Simulation summary

aqueous equilibrium C10H18N2O8²⁺ ⇌ C10H17N2O8⁺ + H⁺, ligand, in any protonation state: ethylenediaminetetraacetate by PBE0-D3(BJ)/SMD//B3LYP-D4 with 12 explicit outer waters (remark: the method's mean absolute error on like measurements is 1.6 log units) -> pKa at 25 °C -2.3
loss of H⁺ and 2 H2O from [WO2(OH)2(H2O)2] to form [WO3(OH)]⁻ in water by DLPNO-CCSD(T)/CBS//B3LYP-D4 plus ωB97M-V/SMD solvation with no outer waters and a literature proton hydration energy (remark: the same calculation in ωB97M-V/SMD missed its lab check; the method's mean absolute error on like measurements is 4.4 log units) -> pKa at 25 °C 0.5
reaction [Cu(C2H3N3)(H2O)2]⁺ ⇌ [Cu(C2H3N3)(OH)] + H2O + H⁺ in aqueous solution, ligand, in any protonation state: 1,2,4-triazole by PBE0-D3(BJ)/SMD//B3LYP-D4 with 12 explicit outer waters (remark: the same calculation in ωB97M-V/SMD missed its lab check; the method's mean absolute error on like measurements is 2.2 log units; a structure keeps a stray imaginary mode) -> pKa at 25 °C 5.7
loss of H⁺ from [Ta(OH)3(H2O)3]²⁺ to form [Ta(OH)4(H2O)2]⁺ in aqueous solution by ωB97M-V/C-PCM//B3LYP-D4 with no outer waters and a literature proton hydration energy (remark: the same calculation in ωB97M-V/SMD missed its lab check) -> pKa at 25 °C -15.5
dissociation of protonated C6H5NO2 in water (C6H6NO2⁺ ⇌ C6H5NO2 + H⁺), ligand, in any protonation state: picolinate by PBE0-D3(BJ)/SMD//B3LYP-D4 with no outer waters and a literature proton hydration energy (remark: the same calculation in ωB97M-V/SMD missed its lab check; the method's mean absolute error on like measurements is 3.8 log units) -> pKa at 25 °C 0.4
protolytic equilibrium [MoCl(OH)3(H2O)2] ⇌ [MoCl(OH)4(H2O)]⁻ + H⁺ in aqueous medium by LC-ωPBE-D3(BJ)/SMD//B3LYP-D4 with no outer waters and a literature proton hydration energy (remark: the same calculation in ωB97M-V/SMD missed its lab check; the method's mean absolute error on like measurements is 4.1 log units) -> pKa at 25 °C 8.0
H⁺ release from aqueous [CoCl2(H2O)4]⁺ to form dissolved [CoCl2(OH)(H2O)3] by r²SCAN-D4/SMD//B3LYP-D4 with 12 explicit outer waters (remark: the same calculation in ωB97M-V/SMD missed its lab check; the method's mean absolute error on like measurements is 2.6 log units; a species often fell apart among outer waters) -> pKa at 25 °C 4.5
acid dissociation [YF3(H2O)4] ⇌ [YF3(OH)(H2O)2]⁻ + H2O + H⁺ in aqueous solution by ωB97M-V/C-PCM//B3LYP-D4 with no outer waters and a literature proton hydration energy (remark: the same calculation in ωB97M-V/SMD missed its lab check) -> pKa at 25 °C 9.7
reaction [YCl2(H2O)6]⁺ ⇌ [YCl2(OH)(H2O)4] + H2O + H⁺ in aqueous solution by ωB97M-V/SMD//B3LYP-D4 with no outer waters and a literature proton hydration energy (remark: this method missed its lab check; the method's mean absolute error on like measurements is 4.1 log units) -> pKa at 25 °C 8.0, standard Gibbs energy of reaction at 25 °C 45.6 kJ/mol
the aqueous equilibrium [VOF2(HF)(H2O)2]⁺ ⇌ [VOF3(H2O)2] + H⁺ by r²SCAN-D4/SMD//B3LYP-D4 with no outer waters and a literature proton hydration energy (remark: the same calculation in ωB97M-V/SMD missed its lab check; the method's mean absolute error on like measurements is 4.0 log units) -> pKa at 25 °C -19.8
the aqueous equilibrium [Cu(C3H3O4)(H2O)4]⁺ ⇌ [Cu(C3H2O4)(H2O)3] + H2O + H⁺, ligand, in any protonation state: malonate by PBE0-D3(BJ)/SMD//B3LYP-D4 with 12 explicit outer waters (remark: the same calculation in ωB97M-V/SMD missed its lab check; the method's mean absolute error on like measurements is 2.2 log units) -> pKa at 25 °C -2.3
reaction [Ba(OH)(H2O)7]⁺ ⇌ [Ba(OH)2(H2O)5] + H2O + H⁺ in aqueous solution by r²SCAN-D4/SMD//B3LYP-D4 with 12 explicit outer waters (remark: the same calculation in ωB97M-V/SMD missed its lab check; the method's mean absolute error on like measurements is 2.6 log units) -> pKa at 25 °C 13.1
protolytic equilibrium [Cu(C3H3O4)(H2O)2] ⇌ [Cu(C3H2O4)(H2O)2]⁻ + H⁺ in aqueous medium, ligand, in any protonation state: malonate by LC-ωPBE-D3(BJ)/SMD//B3LYP-D4 with no outer waters and a literature proton hydration energy (remark: the same calculation in ωB97M-V/SMD missed its lab check; the method's mean absolute error on like measurements is 4.1 log units) -> pKa at 25 °C 10.1
aqueous-phase conversion of [TaO(OH)4(H2O)]⁻ to [TaO(OH)5]²⁻ with release of H⁺ by ωB97M-V/C-PCM//B3LYP-D4 with no outer waters and a literature proton hydration energy (remark: the same calculation in ωB97M-V/SMD missed its lab check) -> pKa at 25 °C 16.3
the aqueous equilibrium [Ge(H3SiO4)(OH)3] + H2O ⇌ [Ge(H3SiO4)(OH)4]⁻ + H⁺, ligand, in any protonation state: silicate by PBE0-D3(BJ)/SMD//B3LYP-D4 with no outer waters and a literature proton hydration energy (remark: the same calculation in ωB97M-V/SMD missed its lab check; the method's mean absolute error on like measurements is 4.1 log units) -> pKa at 25 °C 9.9
protolytic equilibrium [Ta(O2)(OH)3(H2O)2] ⇌ [Ta(O2)(OH)4(H2O)]⁻ + H⁺ in aqueous medium, ligand, in any protonation state: peroxide by DLPNO-CCSD(T)/CBS//B3LYP-D4 plus ωB97M-V/SMD solvation with no outer waters and a literature proton hydration energy (remark: the same calculation in ωB97M-V/SMD missed its lab check; the method's mean absolute error on like measurements is 4.4 log units) -> pKa at 25 °C 7.7
the aqueous equilibrium [Ni(C3H3O4)(H2O)4]⁺ ⇌ [Ni(C3H2O4)(H2O)4] + H⁺, ligand, in any protonation state: malonate by PBE0-D3(BJ)/SMD//B3LYP-D4 with no outer waters and a literature proton hydration energy (remark: the same calculation in ωB97M-V/SMD missed its lab check; the method's mean absolute error on like measurements is 4.1 log units) -> pKa at 25 °C 2.1
protolytic equilibrium [WO2Cl2(H2O)2] ⇌ [WO2Cl2(OH)(H2O)]⁻ + H⁺ in aqueous medium by PBE0-D3(BJ)/SMD//B3LYP-D4 with no outer waters and a literature proton hydration energy (remark: the same calculation in ωB97M-V/SMD missed its lab check; the method's mean absolute error on like measurements is 4.1 log units) -> pKa at 25 °C -1.8
protolytic equilibrium [SnF2(OH)2(H2O)2] ⇌ [SnF2(OH)3(H2O)]⁻ + H⁺ in aqueous medium by PBE0-D3(BJ)/SMD//B3LYP-D4 with no outer waters and a literature proton hydration energy (remark: the same calculation in ωB97M-V/SMD missed its lab check; the method's mean absolute error on like measurements is 4.1 log units) -> pKa at 25 °C 4.0
H⁺ release from aqueous [Ni(C6H5O2)(H2O)4]⁺ to form dissolved [Ni(C6H4O2)(H2O)4], ligand, in any protonation state: catecholate by PBE0-D3(BJ)/SMD//B3LYP-D4 with no outer waters and a literature proton hydration energy (remark: the same calculation in ωB97M-V/SMD missed its lab check; the method's mean absolute error on like measurements is 4.1 log units; a structure keeps a stray imaginary mode) -> pKa at 25 °C 7.1
the aqueous equilibrium [TeOF2(OH)3]⁻ ⇌ [TeO2F2(OH)2]²⁻ + H⁺ by r²SCAN-D4/SMD//B3LYP-D4 with no outer waters and a literature proton hydration energy (remark: the same calculation in ωB97M-V/SMD missed its lab check; the method's mean absolute error on like measurements is 4.0 log units) -> pKa at 25 °C 12.2
the aqueous equilibrium [FeF2(H2O)4] ⇌ [FeF2(OH)(H2O)3]⁻ + H⁺ by PBE0-D3(BJ)/SMD//B3LYP-D4 with 12 explicit outer waters (remark: the same calculation in ωB97M-V/SMD missed its lab check; the method's mean absolute error on like measurements is 2.2 log units) -> pKa at 25 °C 10.9
loss of H⁺ from [Pb(C3H4N2)(H2O)3]²⁺ to form [Pb(C3H4N2)(OH)(H2O)2]⁺ in aqueous solution, ligand, in any protonation state: imidazole by r²SCAN-D4/SMD//B3LYP-D4 with no outer waters and a literature proton hydration energy (remark: the same calculation in ωB97M-V/SMD missed its lab check; the method's mean absolute error on like measurements is 4.0 log units) -> pKa at 25 °C 6.7
H⁺ release from aqueous [PdCl(H2O)3]⁺ to form dissolved [PdCl(OH)(H2O)2] by ωB97M-V/SMD//B3LYP-D4 with 12 explicit outer waters (remark: this method missed its lab check; the method's mean absolute error on like measurements is 1.6 log units) -> pKa at 25 °C 4.7, standard Gibbs energy of reaction at 25 °C 26.7 kJ/mol
protolytic equilibrium [HfCl(OH)3(H2O)2] ⇌ [HfCl(OH)4(H2O)]⁻ + H⁺ in aqueous medium by DLPNO-CCSD(T)/CBS//B3LYP-D4 plus ωB97M-V/SMD solvation with no outer waters and a literature proton hydration energy (remark: the same calculation in ωB97M-V/SMD missed its lab check; the method's mean absolute error on like measurements is 4.4 log units) -> pKa at 25 °C 7.9
acid ionization of [Fe(NH2OH)(H2O)5]³⁺ in water to H⁺ and the conjugate base [Fe(NH2O)(H2O)5]²⁺, ligand, in any protonation state: hydroxylamine by r²SCAN-D4/SMD//B3LYP-D4 with no outer waters and a literature proton hydration energy (remark: the same calculation in ωB97M-V/SMD missed its lab check; the method's mean absolute error on like measurements is 4.0 log units; a ligand is largely a radical, so the oxidation state is only formal) -> pKa at 25 °C -2.6
the aqueous equilibrium [Co(C2H6O7P2)(H2O)4] ⇌ [Co(C2H5O7P2)(H2O)4]⁻ + H⁺, ligand, in any protonation state: 1-hydroxyethane-1,1-diphosphonate by ωB97M-V/C-PCM//B3LYP-D4 with no outer waters and a literature proton hydration energy (remark: the same calculation in ωB97M-V/SMD missed its lab check) -> pKa at 25 °C 5.8
loss of H⁺ and 2 H2O from [AlF3(H2O)3] to form [AlF3(OH)]⁻ in water by PBE0-D3(BJ)/SMD//B3LYP-D4 with no outer waters and a literature proton hydration energy (remark: the same calculation in ωB97M-V/SMD missed its lab check; the method's mean absolute error on like measurements is 4.1 log units) -> pKa at 25 °C 0.4
H⁺ release from aqueous [MnCl(H2O)5]⁺ to form dissolved [MnCl(OH)(H2O)4] by ωB97M-V/SMD//B3LYP-D4 with 12 explicit outer waters (remark: this method missed its lab check; the method's mean absolute error on like measurements is 1.6 log units) -> pKa at 25 °C 9.4, standard Gibbs energy of reaction at 25 °C 53.7 kJ/mol
aqueous equilibrium [Ni(C4H5O6)(H2O)4]⁺ + H2O ⇌ [Ni(C4H4O6)(H2O)5] + H⁺, ligand, in any protonation state: L-tartrate by r²SCAN-D4/SMD//B3LYP-D4 with 12 explicit outer waters (remark: the same calculation in ωB97M-V/SMD missed its lab check; the method's mean absolute error on like measurements is 2.6 log units) -> pKa at 25 °C 1.9
H⁺ release from aqueous [VOCl2(H2O)3]⁺ to form dissolved [VOCl2(OH)(H2O)2] by ωB97M-V/SMD//B3LYP-D4 with 12 explicit outer waters plus a DLPNO-CCSD(T) correction found without them (remark: the same calculation in ωB97M-V/SMD missed its lab check; the method's mean absolute error on like measurements is 1.9 log units; a species may have a lower form) -> pKa at 25 °C -3.4
aqueous equilibrium C6H22N4⁴⁺ ⇌ C6H21N4³⁺ + H⁺, ligand, in any protonation state: triethylenetetramine by ωB97M-V/SMD//B3LYP-D4 with 12 explicit outer waters (remark: the method's mean absolute error on like measurements is 1.1 log units) -> pKa at 25 °C 4.0, standard Gibbs energy of reaction at 25 °C 22.6 kJ/mol